| crystal | space group | functional | remark | mixing enthalpy (reference states: Ni and Ag, both in space group Fm3̄m) [meV per atom] |
|---|---|---|---|---|
| Ni₃Ag | Pm3̄m | rSCAN | doubtful: it includes the strain energy of another functional's geometry | 257.2 |